First-principles data

CCCHCH(O)O* on W(110) | rev-vdW-DF2 | shortest C–W bond length between adsorbate and surface 2.02 Å | shortest O–W bond length between adsorbate and surface 2.13 Å | largest C-C bond length inside the adsorbate 1.50 Å | longest C-H bond length in the adsorbate 1.10 Å | longest C-O bond length in the adsorbate 1.47 Å